Simulation summary

At the rev-vdW-DF2 level, SiCl4 adsorbed on Si-terminated PtSi(011) (axes b < a < c) precovered with 3.8 CH2CHCH2 per nm² (in-plane cell area 1.58 nm²) shows a sum of net atomic Bader charges over the adsorbate of -0.02 e, a change in surface work function after adsorption of 0.00 eV and a top harmonic vibrational frequency of the adsorbed species of 588 cm-1.

According to rev-vdW-DF2, Ru(acac)2(CO)2 adsorbed on Al-terminated RuAl(100) precovered with 22.3 Ru per nm² (1.61 nm² cell, acac: acetylacetonate) (remark: the program warned about an electronic state; the search may have missed a lower arrangement of the layer) has a sum of net atomic Bader charges over the adsorbate of -1.17 e, a change in surface work function after adsorption of -0.43 eV and a top harmonic vibrational frequency of the adsorbed species of 3048 cm-1.

According to rev-vdW-DF2, SiClCH₃* on NiSi(010) (Ni/Si termination, cell with b < a < c) has a sum of net atomic Bader charges over the adsorbate of -0.08 e, a work function change upon adsorption at one adsorbate per 1.16 nm² of -0.38 eV and a top harmonic vibrational frequency of the adsorbed species of 3028 cm-1.

At the rev-vdW-DF2 level, IrCp adsorbed on Ir(111) precovered with 3.9 N per nm² (in-plane cell area 1.03 nm²) shows a sum of net atomic Bader charges over the adsorbate of 0.61 e, a change in surface work function after adsorption of -1.58 eV and a top harmonic vibrational frequency of the adsorbed species of 3159 cm-1.

At the r²SCAN+rVV10 level, octafluorocyclobutane adsorbed on bare GaAs(110) (coverage 0.74 per nm², intact) shows an adsorbate charge state from Bader charge analysis (net charge, electron gain negative) of -0.08 e and an adsorbate-induced shift of the vacuum level of -0.12 eV.

According to rev-vdW-DF2, the OH adsorbate on Rh(111) with an existing adlayer of 1.9 C5H4Me per nm² (in-plane cell area 1.57 nm²) has a sum of net atomic Bader charges over the adsorbate of -0.48 e, a change in surface work function after adsorption of 0.01 eV and a top harmonic vibrational frequency of the adsorbed species of 3525 cm-1.

According to rev-vdW-DF2, adsorbed Al(CH₃)₃ on CoAl(110) (mixed Al/Co termination, Cl precoverage 6.6 nm⁻²) (in-plane cell area 0.91 nm²) has a sum of net atomic Bader charges over the adsorbate of 0.02 e, a change in surface work function after adsorption of 0.29 eV and a top harmonic vibrational frequency of the adsorbed species of 3000 cm-1.

At the rev-vdW-DF2 level, I* on F-precovered (12.3 nm⁻²) Ru/Si-terminated CsCl-type RuSi(110) (in-plane cell area 0.97 nm²) (remark: the surface itself rearranges; the layer rearranges into a lower form than its reference; the layer has a lower arrangement that the search missed; may include a further rebuilding of the surface) shows a sum of net atomic Bader charges over the adsorbate of -0.05 e, a change in surface work function after adsorption of -0.31 eV and a top harmonic vibrational frequency of the adsorbed species of 121 cm-1.

According to r²SCAN+rVV10, hydroxylated monoclinic ZrO₂(001) (7.5 bridging OH per nm²) with adsorbed O₂ (not dissociated, surface concentration 0.93E14 cm-2) has an adsorbate charge state from Bader charge analysis (net charge, electron gain negative) of -0.02 e, an adsorbate-induced shift of the vacuum level of -0.09 eV and a size of the Hirshfeld-partitioned spin moment on the adsorbed species of 1.95 Bohr magnetons.

According to rev-vdW-DF2, RuCl2(CO)3 adsorbed on Ru(0001) precovered with 3.9 C2H5 per nm² (1.02 nm² cell) has a sum of net atomic Bader charges over the adsorbate of -1.30 e, a change in surface work function after adsorption of 1.17 eV and a top harmonic vibrational frequency of the adsorbed species of 1990 cm-1.

At the rev-vdW-DF2 level, SiH₃Cl on the Si-precovered (9.6 atoms nm⁻²), Si-terminated tetragonal WSi₂(112) surface (in-plane cell area 1.24 nm²) shows a sum of net atomic Bader charges over the adsorbate of -0.04 e, a change in surface work function after adsorption of -0.15 eV and a top harmonic vibrational frequency of the adsorbed species of 2197 cm-1.

At the r²SCAN+rVV10 level, Si(OEt)4 adsorbed on bare wurtzite ZnO(10-10) (coverage 0.54 per nm², intact) shows an adsorbate charge state from Bader charge analysis (net charge, electron gain negative) of 0.16 e and an adsorbate-induced shift of the vacuum level of -0.51 eV.